Simulation summary

Within r²SCAN, BeScB4 (space group Cmmm) is found to have a ρ of 3.17 g cm⁻³, an energy relative to competing phases of -11 meV/atom, an E_coh per atom of 5.96 eV atom⁻¹ and a N(EF) of 0.12 per eV per atom.